* Al₃Ni₅Zn₂ (space group P4/mmm): PBE volume 12.1 A^3/atom
* GaLiMg₆O₈ (space group P4/mmm), +2% strain applied along the [110] axis: PBE E_strain 2.906 meV atom⁻¹, uniaxial tensile stress (negative in compression) 5.082 GPa
* C₄MoNbW₂ (space group Cmm2): LDA volume 10.4 A^3/atom
* Cd7HgTe8 (space group Cm): SevenNet-0 (machine-learned potential) compression modulus 35 GPa
* ordered Sn₀.₁₂₅Si₀.₃₇₅Ge₀.₅ (space group P-4m2), -1.6% strain applied along the [001] axis: PBE E_strain 1.693 meV atom⁻¹, uniaxial tensile stress (negative in compression) -1.403 GPa
* Mo₂ReS₈W (space group Pmm2): r²SCAN DOS near EF (about ±0.4 eV) 0.226 states/eV per atom
* wurtzite magnesium telluride: PET-OMAD-S (machine-learned potential) compression modulus 36 GPa
* AgCd (space group Pm-3m): PBEsol DOS near EF (about ±0.2 eV) 0.246 states/eV per atom, ⟨vF⟩ 15.63 10⁵ m/s, shear modulus (VRH average) 19.91 GPa, VRH-averaged elastic modulus E 55.93 GPa, elastic stiffness coefficient c11 99.96 GPa, elastic stiffness coefficient c12 96.43 GPa